Simulation summary

| formula | system | method | remark | result |
|---|---|---|---|---|
| H-terminated Si(001)-(2×1) except at the reaction site | reaction PH2C(CH3)3(g) → PHC(CH3)3* + H* (dissociative adsorption) at neighbouring atoms of two dimers in one row (bare Si and bare Si), cell cross-section 2.36 nm² parallel to the surface | r2SCAN+rVV10 | - | P-Si distance at the transition state (a bond that the reaction forms) 2.25 Å; H-Si distance at the transition state (a bond that the reaction forms) 1.99 Å; P-H distance at the transition state (a bond that the reaction breaks) 1.62 Å; lower bound on the transition state's imaginary frequency 648 cm-1 |
| gas-phase dissociative ionization e⁻ + VO(OMe)3 → VO(OMe)2⁺ + OCH3 + 2 e⁻ | - | B2GP-PLYP-D3(BJ)//ωB97X-D3(BJ) | not checked against measurements | thermochemical threshold energy at 0 K 11.53 eV |